Calculated properties

| Crystal | Case | Method | Remark | Hf 4f7/2 BE (vs. E_vac of the adsorbate-free surface, one-point calibration to experiment) [eV] |
|---|---|---|---|---|
| aminated monoclinic HfO2(001), with 3.8 bridging NH2 and 3.8 bridging OH per nm² | surface Hf atom (bonded to 5 O and N, and to F of the adsorbate; 1.2 Å below the adsorbate-free surface's top heavy atom) beside intact adsorbed MoF6, coverage 0.95 per nm² | PBEsol ΔSCF on r2SCAN+rVV10 geometries | its lab check passed, but had no case like this; the surface is metastable, as it has a lower form; its calibration, in a metal, may not carry over; at best metastable, as a reacted form is lower; less sure for a transition metal in a compound | 20.29 |